Computed values

compound & theory & remark & segregation energy from the same defect in bulk TiN (negative if bound) [eV] \\
\hline
diffusion of the interstitial Al along the Σ3 (112)[1-10] symmetric tilt grain boundary in rock-salt TiN & RPBE & not checked against measurements & -6.85 \\